Computed values

Calculations on the single Shockley stacking fault (2,4) on (0001) in SiC in P63mc (6H polytype, Zhdanov numbers counted towards the Si face, repeated every 45 Å) with r²SCAN (remark: not checked against measurements) yield a computed energy gap E_g of the pristine crystal (no fault) of 2.395 eV. Calculations on V_O defect in the interface region of a-Al₂O₃ on a-SiO₂ (5.9 Å from interface 2 in a-SiO₂, coordinated by 2 Si) with TASK (remark: one site in one model; shallow levels aren't counted) yield a stable charge state q at E_F = E_V (amorphous Al₂O₃) of 2 e and an equilibrium defect charge in the n-type limit, E_F = E_C of amorphous Al₂O₃ of 0.00 e. With r²SCAN+rVV10, we obtain for a C atom (bonded to 2 H and 2 C; the lower in binding energy of 2 such; one of 2 alike) of gaseous hexane (free gas-phase molecule) a d(C–H) of 1.10 Å and a C-C bond distance of 1.52 Å. Calculations on the gas-phase reaction SiH3(NMe2) + H2O → SiH2(NMe2)(OH) + H2 with PBE0-D3(BJ) yield a ΔH_rxn at 298 K of -88.7 kJ mol⁻¹ and a reaction entropy ΔS_r (298 K, 1 bar) of -28 J/(mol K). Calculations on Co on Ga's site in beta-Ga2O3 in C2/m (charge -1, spin 3/2, on the Ga site with 6 O at a mean 2.00 Å, about Cs symmetry, nucleus: O with 3 Ga at 1.84 to 2.03 Å and 1 Co at 2.09 Å, 2.09 Å from the atom with the most spin, mean of 3 alike) with DD-PBE0 on HSE06 geometries (remark: the sign means little, as η is near 1) yield an eQV_zz/h at the ¹⁷O nucleus of -3.24 MHz. Calculations on a vacuum-separated HfO₂ (010) slab containing 6 cation layers and constructed from the monoclinic structure (space group P21/c) (NH₃ coverage of 1 per 26 Å² on each side) with r²SCAN+rVV10 (remark: not checked against measurements) yield a ⟨q_Bader⟩ of cations in cation layer 1 (surface layer = 1, average of both faces) of 2.61 e, a ⟨q_Bader⟩ of cations in cation layer 2 (surface layer = 1, average of both faces) of 2.65 e and a ⟨q_Bader⟩ of cations in cation layer 3 (surface layer = 1, average of both faces) of 2.65 e. Calculations on rhombohedral LN (LiNbO₃) in R3c (LiNbO₃-type phase, uniaxially strained normal to (0001), no Poisson relaxation) with r²SCAN yield a volume change at 1.2% tensile strain of 1.2 %, a volume change at 3% tensile strain of 3.0 %, a volume change at 6% tensile strain of 6.0 % and a volume change at 9% tensile strain of 9.0 %. With r²SCAN, we obtain for an isolated 0.61 nm thick (111) slab of cubic cobalt disilicide (CoSi₂) in Fm3̄m (conduction along [101̄] at 300 K, partitioned by atomic-sphere projection weights, slab of 6 atomic layers cleaved to leave Si 0.77 Å above the underlying Co plane on each face, ordered array of 8.2 O adatoms per nm² on the upper face) a relative contribution of adsorbed oxygen to the ballistic conductance of 5.9 %, a fraction of the ballistic conductance carried by layer 1 from the top (Si) of 4.4 %, a fraction of the ballistic conductance carried by layer 2 from the top (Co) of 33.6 %, a fraction of the ballistic conductance carried by layer 3 from the top (Si) of 4.7 %, a fraction of the ballistic conductance carried by layer 4 from the top (Si) of 4.0 % and a fraction of the ballistic conductance carried by layer 5 from the top (Co) of 40.4 %.